DFT results

At the hybrid DFT (HSE06) level, TeO3 [P42/mnm] shows a HSE06 minimum same-k energy spacing from the lowest conduction band to the next near the conduction band minimum (up to 5 eV) of 1.50 eV.